formula	space group	theory	result	experimental value
CuO₁₀P₂Ti₂	P2₁/c	r2SCAN shifted to the HSE06 gap	refractive index at 589 nm (along b) 1.82; refractive index at 589 nm (at 12° from a) 1.82; refractive index at 589 nm (at 17° from c) 1.98	-
Cl₈CsHg₂V	P1̄	r2SCAN+rVV10 shifted to the HSE06 gap	refractive index at 589 nm (at 26° from b) 1.80; refractive index at 589 nm (at 34° from a) 1.85; refractive index at 589 nm (at 47° from c) 1.94	-
Dion–Jacobson LaNb₂O₇Rb	Imma	r2SCAN shifted to the HSE06 gap	refractive index at 589 nm (along a) 2.05; refractive index at 589 nm (along b) 2.08; refractive index at 589 nm (along c) 2.07	-
BCsK₂O₃	Pmmn	r2SCAN shifted to the HSE06 gap	refractive index at 589 nm (along a) 1.67; refractive index at 589 nm (along b) 1.63; refractive index at 589 nm (along c) 1.68	-
BaI₆Sn₂	R3̄m	r2SCAN+rVV10 shifted to the HSE06 gap	refractive index at 589 nm (across c) 2.61; refractive index at 589 nm (along c) 2.47	-
C₅H₅BrCuIN₂	P2₁/c	r2SCAN+rVV10 shifted to the HSE06 gap	refractive index at 589 nm (along b) 1.97; refractive index at 589 nm (at 11° from a) 2.03; refractive index at 589 nm (at 18° from c) 2.16	-
Cl₄FTa	I4̄	r2SCAN+rVV10 shifted to the HSE06 gap	refractive index at 589 nm (across c) 1.88; refractive index at 589 nm (along c) 2.07	-
Cs3AcU2S9	P-3m1	r2SCAN+rVV10 shifted to the HSE06 gap	refractive index at 589 nm (across c) 1.90; refractive index at 589 nm (along c) 3.00	-
LiPRa	Pnma	r2SCAN+rVV10 shifted to the HSE06 gap	refractive index at 589 nm (along a) 3.62; refractive index at 589 nm (along b) 3.40; refractive index at 589 nm (along c) 3.92	-
FeRb₄S₄	P4₂/nmc	r2SCAN+rVV10 shifted to the HSE06 gap	refractive index at 589 nm (across c) 2.05; refractive index at 589 nm (along c) 1.93	-
F₅O₇V₄	P1	r2SCAN+U shifted to the HSE06 gap	refractive index at 589 nm (at 37° from b) 2.15; refractive index at 589 nm (at 29° from a) 2.28; refractive index at 589 nm (at 54° from c) 2.41	-
C₂₆H₂₀B₂Br₂N₄O₄	P1̄	r2SCAN+rVV10 shifted to the HSE06 gap	refractive index at 589 nm (at 40° from b) 1.60; refractive index at 589 nm (at 44° from c) 2.17; refractive index at 589 nm (at 48° from a) 2.69	-
Ag₂Br₆MgRb₂	C2/m	r2SCAN+rVV10 shifted to the HSE06 gap	refractive index at 589 nm (at 21° from c) 1.84; refractive index at 589 nm (along b) 1.89; refractive index at 589 nm (at 10° from a) 1.94	-
Cu₃Se₃Y	R3̄	r2SCAN shifted to the HSE06 gap	refractive index at 589 nm (across c) 3.39; refractive index at 589 nm (along c) 3.69	-
As₂BaSn	I4̄2d	r2SCAN+rVV10 shifted to the HSE06 gap	refractive index at 589 nm (across c) 4.41; refractive index at 589 nm (along c) 3.79	-
CoCsLaO₄	P2₁/m	r2SCAN+U shifted to the HSE06 gap	refractive index at 589 nm (at 44° from c) 1.93; refractive index at 589 nm (at 44° from b) 1.93; refractive index at 589 nm (nearly perpendicular to the bc plane) 2.08	-
MnPO4	C2/c	r2SCAN+U shifted to the HSE06 gap	refractive index at 589 nm (at 39° from a) 1.82; refractive index at 589 nm (at 45° from c) 2.07; refractive index at 589 nm (along b) 2.07	MnPO4 (purpurite, Pnma): refractive index 1.85 (single crystal, at 589 nm, least principal value)
NiTeO4	P2/m	r2SCAN+U+rVV10 shifted to the HSE06 gap	refractive index at 589 nm (nearly perpendicular to the bc plane) 1.88; refractive index at 589 nm (along b) 2.09; refractive index at 589 nm (at 8° from c) 2.13	-
AgAsMgO₄	I4̄	r2SCAN shifted to the HSE06 gap	refractive index at 589 nm (across c) 1.70; refractive index at 589 nm (along c) 1.69	-
CmAsO₃	P2₁/m	r2SCAN shifted to the HSE06 gap	refractive index at 589 nm (at 12° from c) 2.21; refractive index at 589 nm (along b) 2.23; refractive index at 589 nm (at 27° from a) 2.26	-
MgGeI4	C2/m	r2SCAN+rVV10 shifted to the HSE06 gap	refractive index at 589 nm (nearly perpendicular to the bc plane) 2.52; refractive index at 589 nm (at 8° from c) 2.65; refractive index at 589 nm (along b) 2.67	-
ordered BeI₀.₅Cl₁.₅	Cm	r2SCAN+rVV10 shifted to the HSE06 gap	refractive index at 589 nm (at 22° from a) 1.71; refractive index at 589 nm (at 47° from c) 1.79; refractive index at 589 nm (along b) 1.79	-
K4Mg2SnGe	Amm2	r2SCAN shifted to the HSE06 gap	refractive index at 589 nm (along a) 3.72; refractive index at 589 nm (along b) 2.49; refractive index at 589 nm (along c) 4.01	-
Ac₃Cs₄PrS₈	R3̄m	r2SCAN+rVV10 shifted to the HSE06 gap	refractive index at 589 nm (across c) 2.21; refractive index at 589 nm (along c) 2.13	-
BO₈PPb₄	P2₁/c	r2SCAN shifted to the HSE06 gap	refractive index at 589 nm (nearly perpendicular to the ab plane) 2.13; refractive index at 589 nm (along b) 2.19; refractive index at 589 nm (at 5° from a) 2.20	-
AgF₅Tc	C2/c	r2SCAN shifted to the HSE06 gap	refractive index at 589 nm (at 7° from c) 1.66; refractive index at 589 nm (along b) 1.76; refractive index at 589 nm (nearly perpendicular to the bc plane) 1.79	-
Br₆CsLaMg	P3̄1c	r2SCAN+rVV10 shifted to the HSE06 gap	refractive index at 589 nm (across c) 1.73; refractive index at 589 nm (along c) 1.71	-
AgCs₅O₂Te	P4/mmm	r2SCAN+rVV10 shifted to the HSE06 gap	refractive index at 589 nm (across c) 1.95; refractive index at 589 nm (along c) 2.04	-
Ag₂F₇Sn	C2/c	r2SCAN shifted to the HSE06 gap	refractive index at 589 nm (at 9° from a) 0.66; refractive index at 589 nm (nearly perpendicular to the ab plane) 1.61; refractive index at 589 nm (along b) 1.71	-
FO₅TiTlW	Ima2	r2SCAN shifted to the HSE06 gap	refractive index at 589 nm (along a) 2.34; refractive index at 589 nm (along b) 2.28; refractive index at 589 nm (along c) 2.11	-
Mg4(CN2)N2	Pnma	r2SCAN shifted to the HSE06 gap	refractive index at 589 nm (along a) 2.22; refractive index at 589 nm (along b) 1.97; refractive index at 589 nm (along c) 2.18	-
Ba₃Hf₂O₉V	C2/m	r2SCAN+U shifted to the HSE06 gap	refractive index at 589 nm (at 35° from c) 2.11; refractive index at 589 nm (along b) 2.12; refractive index at 589 nm (at 36° from a) 2.19	-